DFT results

Formula, Case, Method, Remark, "log10 of the equilibrium fractional coverage by the intact molecule at 250 °C, ignoring reactions"
amorphous SiO2 with 4.1 OH per nm², "bis(ethylcyclopentadienyl)ruthenium adsorbed on a full inhibitor layer of acetylacetone (enol) (bound by Hacac → C5H7O2* + H*; 0.7 per nm²), 1.45 nm² cell, gas at 10 Pa", transition-state theory on r2SCAN+rVV10, not checked against measurements; one patch of a glass that a learned potential made; the slab has a lower form; with estimated vibrations, -5.0
bare W(110), "tricarbonyl(trimethylenemethane)ruthenium adsorbed on a full inhibitor layer of acetylacetone (enol) (bound by Hacac → C5H7O2* + ½ H2; 2.7 per nm²), 1.48 nm² cell, gas at 10 Pa", transition-state theory on rev-vdW-DF2//r2SCAN+rVV10, not checked against measurements; with estimated vibrations, -10.7
amorphous Si3N4 with 4.3 NH2 and 4.3 NH per nm², "H2O adsorbed on a full inhibitor layer of benzotriazole (bound by benzotriazole + NH2* → C6H4N3* + NH3; 3.4 per nm²), 1.16 nm² cell, gas at 10 Pa", transition-state theory on rev-vdW-DF2//r2SCAN+rVV10, r2SCAN+rVV10 missed its lab check on layers' densities and losses; one patch of a glass that a learned potential made; the slab has a lower form, -6.5
bare TiN(100) slab, "RuO4 adsorbed on a full inhibitor layer of CF3COOH (bound by CF3COOH → C2O2F3* + ½ H2; 5.6 per nm²), less one molecule per cell,, supercell area 1.78 nm², p_gas = 10 Pa", transition-state theory on r2SCAN+rVV10, not checked against measurements; with estimated vibrations, 0.0